DFT results

When the reaction CH3CH2CH2C* → CH3CH2CHC* + H* on Al/Cu-terminated θ-CuAl2(101) is calculated with r2SCAN+rVV10//rev-vdW-DF2 (remark: not checked against measurements), the reaction energy relative to isolated adsorbed species, without coadsorbate interactions is -0.04 eV. When Sr on Hf's site next to interstitial H in HfO2 in Pca21 (charge 0, spin 1/2, about C1 symmetry, nucleus: Sr with 7 O at 2.32 to 2.49 Å and 1 H at 2.41 Å, part of the defect, 2.32 Å from the atom with the most spin) is calculated with r2SCAN on HSE06 geometries (remark: this charge is never the stable one; the electron may be partly the host's own; the isotropic part lacks core polarization), the ⁸⁷Sr Fermi contact constant a is -25.6 MHz and the b(⁸⁷Sr) (hyperfine convention A∥ = a + 2b) is -7.19 MHz. We ran r2SCAN+rVV10 on Cr on the Al site (Cr_Al) in tetragonal ordered Ga0.5Al0.5Sb in P-4m2 (ordered alloy) and found that its dNN(Cr–Sb) at q = 0 is 2.64 Å, its magnitude of the Cr displacement from its lattice site for defect charge 0 is 0.08 Å, its dNN(Cr–Sb) at q = -1 is 2.65 Å, its magnitude of the Cr displacement from its lattice site for defect charge -1 is 0.04 Å, its dNN(Cr–Sb) at q = -2 is 2.65 Å and its magnitude of the Cr displacement from its lattice site for defect charge -2 is 0.01 Å. When iridium interstitial in amorphous GeO2 (Fermi level at the middle of the band gap) is calculated with r2SCAN (remark: not checked against measurements; a learned potential made the glass), the preferred charge state is 1 e.